V₃W₅ in Im3̄m, -1.5% biaxial strain parallel to (110); PET-OMat-S (machine-learned potential); frequency of the lowest Γ-point optical mode (negative values denote imaginary frequencies) 140.2 cm⁻¹
MgCdZn2S4 in R3m; DFT (LDA); frequency of the lowest Γ-point optical mode (negative values denote imaginary frequencies) 38.97 cm⁻¹
W₂GaC in R3m; SevenNet-0 (machine-learned potential); frequency of the lowest Γ-point optical mode (negative values denote imaginary frequencies) 66.45 cm⁻¹
In₂SeS in P3m1; r²SCAN+D3(BJ); frequency of the lowest Γ-point optical mode (negative values denote imaginary frequencies) 19.39 cm⁻¹